Simulation summary

With DFT-r2SCAN, we obtain for zinc-blende BeTe a theoretical least direct gap of 4.04 eV. Measurements on it find a smallest direct gap of 4.1 eV (zinc blende, 300 K, optical reflection).